Simulation summary

Formula & System & Theory & Remark & Infrared intensity per cell for polarization perpendicular to the surface [km/mol] \\
\hline
β-Si3N4(0001) with 6.0 NH2 and 6.0 NH per nm² & band of the wag of NH2 bonded to Hf and Si (the lower in wavenumber of 2 such; one mode per cell) at the reacting site after the step N-HfCl3* + NH3 → N-HfCl2(NH2)* + HCl (earlier: HfCl4 binds at N-H and loses Cl as HCl), 1.5 nm² cell & DFT-PBEsol & not checked against measurements; the product may have lower forms & 83 \\
amorphous SiO$_2$ with 4.1 OH/nm² & band of the bend of OH bonded to Hf and Si (mixed with the torsion of OH bonded to Si; the lower in wavenumber of 2 such; one mode per cell) at the reacting site before the step O-H* + (O)2HfCl2* → (O)3HfCl* + HCl (earlier: HfCl4 binds at O-H and loses Cl as HCl, then the grafted group loses Cl as HCl to another O-H), cell area 1.5 nm² & rev-vdW-DF2 & not checked against measurements; one small patch, and a learned potential made the glass; less sure, as it couples to atoms that were held & 17 \\
clean Si(001)-(2×1) surface & band of the symmetric Si-H stretch of SiH3 bonded to Si (one mode per cell) at the reacting site after the step SiH4(g) → SiH3* + H* (at the two atoms of one dimer (bare Si and bare Si)), cell area 2.4 nm² & r2SCAN+rVV10 & not checked against measurements; this method's intensities are noisy on Si and Ge, and weak ones by twofold or more; the product may have lower forms & 13 \\
hydroxylated α-Al$_2$O$_3$(0001) with a bridging OH density of 15.3 nm⁻² & band of the bend of OH bonded to two Al (mixed with the bend of CH bonded to two C and Hf; the 2nd highest in wavenumber of 4 such; 2 modes per cell) at the reacting site after the step O-H* + Hf(MeCp)2Me(OMe) → O-Hf(MeCp)2(OMe)* + CH4, cell area 1.4 nm² & DFT-PBEsol & not checked against measurements; the product may have lower forms & 35 \\